DFT results

Crystal & Case & Functional & Remark & Stable charge with the Fermi level at the VBM of amorphous In2O3 [e] & Stable charge with the Fermi level at the CBM of amorphous In2O3 [e] \\
\hline
oxygen interstitial close to the amorphous HfO₂/amorphous In₂O₃ interface & 1.4 Å into the amorphous In2O3 from interface 1, bonded to 2 In + 1 O at charge +2, bonded to 4 In at charge -2 & TASK & one site in one model; shallow levels aren't counted; includes a wider rearrangement of the stack; the defect moves or rebonds away from this site; its depth differs with its charge & 2 & -2 \\